Computed values

## ordered AgInS₀.₅Se₁.₅ (#5), Ge(In), on 1 of 8 sublattice sites
vdW-DF results
computed electronic gap between occupied and empty levels: 0.000 eV

## BaV₂F₆ (#162), (112̄0) surface, 5.5 Å slab
PBEsol results
remark: not the ground state
maximum local spin moment: 2.167 μ_B

## Cu₂CdGeSeTe₃ (#8), (010) surface, 8.5 Å slab
r2SCAN results
electron affinity: 4.16 eV

## antiperovskite Sr₃SnO
WC results
computed electronic gap between occupied and empty levels: 0.000 eV

## SiTe (#166)
HSE06 results
computed bandgap energy: 0.00 eV
experiment: SiTe (amorphous): optical gap = 1.24 eV (mobility edge to mobility edge transition, pump-probe reflectivity)

## Zr₃NbS₈ (#166), neutral V(S) (next to 3 Zr), 24-atom supercell
r²SCAN+rVV10 results
density of states N(E) averaged over approximately E_F ± 0.4 eV: 0.509 states/eV per atom

## L12 TaIr3 (Pm-3m), Mn substituting for Ir, 1 in 24
HSE06 results
remark: doubtful
total spin magnetic moment of the cell: 3.212 μ_B

## Cd3Hg2S2Te3 (R3m), (11-20) surface, 6.6 Å film
HSE06 results
computed minimum direct band gap: 1.867 eV